SrLaPt2 in P21/m
functional: r2SCAN
nearest-neighbour spacing d(Pt–Pt): 2.92 angstrom
nearest-neighbour La–Pt distance: 3.00 angstrom
nearest-neighbour Sr–Pt distance: 3.18 angstrom

V6Ge5 in Ibam
functional: r2SCAN
nearest-neighbour V–Ge distance: 2.45 angstrom
nearest-neighbour spacing d(Ge–Ge): 2.50 angstrom
nearest-neighbour spacing d(V–V): 2.50 angstrom

Ba8Pt2Ag3 in C2/m
functional: r2SCAN
nearest-neighbour Ba–Pt distance: 3.10 angstrom
nearest-neighbour Ba–Ag distance: 3.32 angstrom

Ba2ScAsO6 in Fm-3m
functional: r2SCAN
nearest-neighbour As–O distance: 1.87 angstrom
nearest-neighbour Sc–O distance: 2.13 angstrom
nearest-neighbour Ba–O distance: 2.83 angstrom

K4Cr3Cl10 in I4/mmm
functional: r2SCAN+U+rVV10
nearest-neighbour Cr–Cl distance: 2.43 angstrom
nearest-neighbour K–Cl distance: 3.07 angstrom

Cu4Au in I4/m
functional: r2SCAN
nearest-neighbour spacing d(Cu–Cu): 2.54 angstrom
nearest-neighbour Cu–Au distance: 2.64 angstrom

GdTb(PO4)2 in I-4m2
functional: r2SCAN
nearest-neighbour P–O distance: 1.54 angstrom
nearest-neighbour Tb–O distance: 2.33 angstrom
nearest-neighbour Gd–O distance: 2.34 angstrom

RhZnAl2 in I-4m2
functional: r2SCAN
nearest-neighbour Rh–Al distance: 2.65 angstrom
nearest-neighbour Zn–Al distance: 2.65 angstrom

MgPuBr6 in P-31m
functional: r2SCAN+rVV10
nearest-neighbour Mg–Br distance: 2.68 angstrom
nearest-neighbour Pu–Br distance: 2.76 angstrom

VMnPd4 in Pmmm
functional: r2SCAN
nearest-neighbour spacing d(Pd–Pd): 2.68 angstrom
nearest-neighbour V–Pd distance: 2.71 angstrom
nearest-neighbour Mn–Pd distance: 2.72 angstrom

NaLiNiH4 in I4mm
functional: r2SCAN
nearest-neighbour Ni–H distance: 1.58 angstrom
nearest-neighbour Li–H distance: 2.06 angstrom
nearest-neighbour Na–H distance: 2.20 angstrom

SrLaAgS3 in Cmcm
functional: r2SCAN+rVV10
nearest-neighbour Ag–S distance: 2.51 angstrom
nearest-neighbour La–S distance: 2.90 angstrom
nearest-neighbour Sr–S distance: 2.98 angstrom

Sc3Zr3RuBi2 in P-62m
functional: r2SCAN
nearest-neighbour Zr–Ru distance: 2.69 angstrom
nearest-neighbour Sc–Bi distance: 3.10 angstrom
nearest-neighbour Zr–Bi distance: 3.10 angstrom

NpOsPN in P4/nmm
functional: r2SCAN
nearest-neighbour Np–N distance: 2.27 angstrom
nearest-neighbour Os–P distance: 2.32 angstrom

CsPrSiTe4 in P21/m
functional: r2SCAN+rVV10
nearest-neighbour Si–Te distance: 2.49 angstrom
nearest-neighbour Pr–Te distance: 3.20 angstrom
nearest-neighbour Cs–Te distance: 3.72 angstrom

Ti2Mn2RhIrGe2 in P-4m2
functional: r2SCAN
nearest-neighbour Mn–Ge distance: 2.57 angstrom
nearest-neighbour Rh–Ge distance: 2.57 angstrom
nearest-neighbour Ti–Ir distance: 2.58 angstrom
nearest-neighbour Ti–Mn distance: 2.58 angstrom